Simulation summary

formula  symmetry  theory  volume [Å³/atom]
Lu₂CrO₆  #68  r²SCAN  11.9